Calculations on tetragonal Cs2SeI4 in I4/mmm (-2.4% biaxial strain in the (001) plane) with DFT (r2SCAN) yield a static dielectric constant of 6.9.